HSE predicts that a neutral N vacancy (next to 1 In and 5 Sc) in YSc4InN6 (Pm) (supercell size: 24 atoms, reference: pure elements) (remark: doubtful: it includes the strain energy of another functional's geometry) has an E_form of 3.30 eV.

PET-OMAD-S (machine-learned potential) gives a neutral C-on-N antisite (site 3 of 3) in Zr8C3N4 (C2/m) (30-atom cell, from the pure elements) an E_form of 2.13 eV.